Calculated properties

Formula & Space group & Case & Theory & Result \\
\hline
orthorhombic IrPS & Pca2₁, orthorhombic & gap: HSE06, wavelength: 589, thickness: 500 & an independent-particle absorption spectrum (r2SCAN+rVV10, shifted to HSE06's gap) & theoretical height of the onset of absorption above the band gap 0.81 eV; spread of the onset of absorption between polarisations 0.05 eV; absorption coefficient at 589 nm 0.00 per μm; limiting solar efficiency of a film 500 nm thick 1.4 %; refractive index at 589 nm 3.71; birefringence at 589 nm 0.024 \\
rhombohedral Sb₂Te₂Se & R3m, rhombohedral & gap: HSE06, wavelength: 589, thickness: 500 & an independent-particle absorption spectrum (r2SCAN+D4, shifted to HSE06's gap) & theoretical height of the onset of absorption above the band gap 0.00 eV; spread of the onset of absorption between polarisations 0.01 eV; absorption coefficient at 589 nm 92.54 per μm; limiting solar efficiency of a film 500 nm thick 5.2 % \\
Tl2PdI4Br2 & Pc & gap: HSE06, wavelength: 589, thickness: 500 & an independent-particle absorption spectrum (r2SCAN+rVV10, shifted to HSE06's gap) & theoretical height of the onset of absorption above the band gap 0.17 eV; spread of the onset of absorption between polarisations 0.12 eV; absorption coefficient at 589 nm 53.36 per μm; limiting solar efficiency of a film 500 nm thick 24.7 %; refractive index at 589 nm 2.26; birefringence at 589 nm 0.601 \\
monoclinic PdBr₄ & P2/c, monoclinic & gap: HSE06, wavelength: 589, thickness: 500 & an independent-particle absorption spectrum (r2SCAN, shifted to HSE06's gap) & theoretical height of the onset of absorption above the band gap 0.29 eV; spread of the onset of absorption between polarisations 0.11 eV; absorption coefficient at 589 nm 66.69 per μm; limiting solar efficiency of a film 500 nm thick 24.2 %; refractive index at 589 nm 3.96; birefringence at 589 nm 1.601 \\
rhombohedral Ba₇O₂H₇Cl₃ & R3m, rhombohedral & gap: HSE06, wavelength: 589, thickness: 500 & an independent-particle absorption spectrum (r2SCAN+rVV10, shifted to HSE06's gap) & theoretical height of the onset of absorption above the band gap 1.60 eV; spread of the onset of absorption between polarisations 0.73 eV; absorption coefficient at 589 nm 0.00 per μm; limiting solar efficiency of a film 500 nm thick 3.4 %; refractive index at 589 nm 1.96; birefringence at 589 nm 0.041 \\
monoclinic HgSrO₂ & C2/c, monoclinic & gap: HSE06, wavelength: 589, thickness: 500 & an independent-particle absorption spectrum (r2SCAN, shifted to HSE06's gap) & theoretical height of the onset of absorption above the band gap 0.56 eV; spread of the onset of absorption between polarisations 0.13 eV; absorption coefficient at 589 nm 0.00 per μm; limiting solar efficiency of a film 500 nm thick 0.0 %; refractive index at 589 nm 1.99; birefringence at 589 nm 0.268 \\
tetragonal RhNa₃H₄ & I4/mmm, tetragonal & gap: HSE06, wavelength: 589, thickness: 500 & an independent-particle absorption spectrum (r2SCAN, shifted to HSE06's gap) & theoretical height of the onset of absorption above the band gap 0.01 eV; spread of the onset of absorption between polarisations 0.30 eV; absorption coefficient at 589 nm 8.83 per μm; limiting solar efficiency of a film 500 nm thick 31.2 %; refractive index at 589 nm 2.65; birefringence at 589 nm 0.597 \\
monoclinic cadmium(II) oxalate (CdC₂O₄) & P2₁/c, monoclinic & gap: HSE06, wavelength: 589, thickness: 500 & an independent-particle absorption spectrum (r2SCAN, shifted to HSE06's gap) & theoretical height of the onset of absorption above the band gap 0.09 eV; spread of the onset of absorption between polarisations 0.24 eV; absorption coefficient at 589 nm 0.00 per μm; limiting solar efficiency of a film 500 nm thick 0.0 %; refractive index at 589 nm 1.74; birefringence at 589 nm 0.311 \\